AuTa (P4/mmm) | PBE+SOC | density of states within about 0.2 eV of the Fermi level 0.695 states/eV per atom | mean Fermi velocity 6.025 10⁵ m/s
tantalum trialuminide (Cmmm), constrained to the TaW3 lattice | DFT (r2SCAN) | density of states within about 0.2 eV of the Fermi level 0.425 states/eV per atom | mean Fermi velocity 6.950 10⁵ m/s | Drude plasma energy (mean over directions) 6.421 eV | resistivity times mean free path, ρλ (mean over directions) 9.685 10⁻¹⁶ Ω m²
WNbCSi (Pmm2), constrained to the WMoCSi lattice | DFT (PBE) | density of states within about 0.2 eV of the Fermi level 0.571 states/eV per atom | mean Fermi velocity 3.486 10⁵ m/s
fluorite-type PtSn2 (Fm-3m), uniaxial strain ∥ [111]: +1.5% | DFT (PBEsol) | density of states within about 0.2 eV of the Fermi level 0.349 states/eV per atom | mean Fermi velocity 8.733 10⁵ m/s | Drude plasma energy (mean over directions) 5.890 eV | Drude plasma energy (in the basal plane) 5.866 eV | Drude plasma energy (along c) 5.936 eV | resistivity times mean free path, ρλ (mean over directions) 13.72 10⁻¹⁶ Ω m²
B2 CoAl (Pm-3m), -1% biaxial strain in the (001) plane | DFT (PBEsol) | density of states within about 0.2 eV of the Fermi level 0.401 states/eV per atom | mean Fermi velocity 2.965 10⁵ m/s | Drude plasma energy (mean over directions) 4.085 eV | Drude plasma energy (in the basal plane) 4.004 eV | Drude plasma energy (along c) 4.242 eV | resistivity times mean free path, ρλ (mean over directions) 16.49 10⁻¹⁶ Ω m²
NbV (Pm-3m) | DFT (r2SCAN) | density of states within about 0.2 eV of the Fermi level 1.780 states/eV per atom | mean Fermi velocity 4.092 10⁵ m/s | Drude plasma energy (mean over directions) 8.315 eV | resistivity times mean free path, ρλ (mean over directions) 3.732 10⁻¹⁶ Ω m²
LiPd (P-6m2) | DFT (PBEsol) | density of states within about 0.2 eV of the Fermi level 0.330 states/eV per atom | mean Fermi velocity 7.458 10⁵ m/s | Drude plasma energy (mean over directions) 6.321 eV | Drude plasma energy (in the basal plane) 7.346 eV | Drude plasma energy (along c) 3.455 eV | resistivity times mean free path, ρλ (mean over directions) 10.26 10⁻¹⁶ Ω m²
rutile rhodium(IV) oxide | DFT (r2SCAN) | density of states within about 0.2 eV of the Fermi level 0.619 states/eV per atom
WMo2 (I4/mmm) | DFT (PBE) | density of states within about 0.2 eV of the Fermi level 0.570 states/eV per atom | mean Fermi velocity 7.024 10⁵ m/s
CrB-type nickel monoboride, at 12 GPa | DFT (r2SCAN) | density of states within about 0.2 eV of the Fermi level 0.252 states/eV per atom | mean Fermi velocity 5.285 10⁵ m/s
calcium disilicide (I41/amd) | DFT (PBEsol) | density of states within about 0.2 eV of the Fermi level 0.262 states/eV per atom | shear modulus (Hill average) 34.86 GPa | Young's modulus (Hill average) 88.80 GPa | elastic constant C11 80.29 GPa | elastic constant C12 51.49 GPa | elastic constant C13 41.60 GPa
TcSi (P213) | DFT (PBE) | density of states within about 0.2 eV of the Fermi level 0.716 states/eV per atom
HfRh3 (Pm-3m), ε_biax = -3.6% in the (001) plane | WC | density of states within about 0.2 eV of the Fermi level 0.834 states/eV per atom | mean Fermi velocity 4.610 10⁵ m/s
delta′-LiAl3 (Pm-3m) | DFT (PBEsol) | density of states within about 0.2 eV of the Fermi level 0.321 states/eV per atom | mean Fermi velocity 11.58 10⁵ m/s | shear modulus (Hill average) 43.67 GPa | Young's modulus (Hill average) 107.7 GPa | elastic constant C11 128.7 GPa | elastic constant C12 36.34 GPa
ordered Nb0.5Ta0.5Mo (Fm-3m) | RPBE | density of states within about 0.2 eV of the Fermi level 0.590 states/eV per atom | mean Fermi velocity 7.975 10⁵ m/s
TiNbMo2 (Fm-3m) | DFT (r2SCAN) (remark: doubtful) | density of states within about 0.2 eV of the Fermi level 1.114 states/eV per atom
AuIn2 (Fm-3m), at 8 GPa | WC | density of states within about 0.2 eV of the Fermi level 0.314 states/eV per atom | mean Fermi velocity 12.26 10⁵ m/s
hafnium(III) nitride (Fm-3m), constrained to the HfC lattice | PBE+SOC | density of states within about 0.2 eV of the Fermi level 0.333 states/eV per atom | mean Fermi velocity 9.917 10⁵ m/s
D022 NbGa3, ε_biax = -0.75% in the (001) plane | DFT (PBEsol) | density of states within about 0.2 eV of the Fermi level 0.161 states/eV per atom | mean Fermi velocity 3.609 10⁵ m/s | Drude plasma energy (mean over directions) 2.340 eV | Drude plasma energy (in the basal plane) 2.229 eV | Drude plasma energy (along c) 2.547 eV | resistivity times mean free path, ρλ (mean over directions) 44.86 10⁻¹⁶ Ω m²
W2PdB2 (Immm) | DFT-LDA | density of states within about 0.2 eV of the Fermi level 0.317 states/eV per atom
CuAl5 (P4/mmm) | DFT (PBEsol) | density of states within about 0.2 eV of the Fermi level 0.399 states/eV per atom
δ-TiH2 (Fm-3m), -4.5% biaxial strain in the (001) plane | DFT (PBEsol) | density of states within about 0.2 eV of the Fermi level 0.286 states/eV per atom | mean Fermi velocity 2.908 10⁵ m/s | Drude plasma energy (mean over directions) 3.163 eV | Drude plasma energy (in the basal plane) 3.357 eV | Drude plasma energy (along c) 2.735 eV | resistivity times mean free path, ρλ (mean over directions) 17.88 10⁻¹⁶ Ω m²
Lu (P63/mmc) | WC | density of states within about 0.2 eV of the Fermi level 1.585 states/eV per atom | mean Fermi velocity 3.347 10⁵ m/s
V2CN (P-6m2) | DFT (PBEsol) | density of states within about 0.2 eV of the Fermi level 0.545 states/eV per atom | mean Fermi velocity 4.194 10⁵ m/s | shear modulus (Hill average) 107.0 GPa | Young's modulus (Hill average) 284.0 GPa | Drude plasma energy (mean over directions) 5.214 eV | Drude plasma energy (in the basal plane) 3.827 eV